First-principles data

## ScFrS2 [I-42d]
DFT (r2SCAN) results
E_f: -1.84 eV per atom

## NbNi3 [Pmmn]
DFT (r2SCAN) results
incompressibility: 231 GPa

## PaTlS3 [Pnma]
r²SCAN+rVV10 results
average volume per atom: 27.1 Å3/atom

## Zn3CdTe4 [Pm]
HSEsol results
calculated bandgap energy: 1.92 eV

## NaPH2 [Fddd]
DFT (r2SCAN) results
average volume per atom: 20.4 Å3/atom

## ThOCN2 [C2/m]
DFT (r2SCAN) results
calculated direct band gap: 3.39 eV

## Hg3TeI2 [P1]
hybrid DFT (HSE06) results
calculated bandgap energy: 1.59 eV

## RhPb [P63/mmc]
DFT (r2SCAN) results
calculated density: 12.48 g/cc
atomization energy per atom: 4.27 eV per atom
DOS at EF: 0.37 per eV per atom

## AlCu3Ti2 [P6_3/mmc], without spin polarization
DFT (r2SCAN) results
E_f: -0.21 eV per atom

## Al2CdGeN4 [Pmn2_1]
DFT (r2SCAN) results
calculated density: 5.24 g/cc
decomposition energy (negative if stable): 23 meV atom⁻¹
atomization energy per atom: 4.76 eV per atom

## LaPtH3 [Cmcm]
DFT (r2SCAN) results
calculated density: 9.35 g/cc
decomposition energy (negative if stable): 44 meV atom⁻¹
atomization energy per atom: 3.98 eV per atom
DOS at EF: 0.36 per eV per atom

## Zn2MnAs2 [I-42m]
r²SCAN+rVV10 results
average volume per atom: 20.1 Å3/atom

## SnHf5C3S [R3m]
DFT (r2SCAN) results
G: 122 GPa
Young's modulus E: 296 GPa

## Mn2Re [Cmcm]
DFT (PBE) results
net magnetic moment μ: 0.00 μ_B/atom

## VPb2O3F3 [Cm]
DFT (r2SCAN) results
E_f: -2.42 eV per atom

## YLuO2I2 [P4mm]
PBEsol, at the excited state's structure results
Ce³⁺ 5d level depth below the CBM: 0.52 eV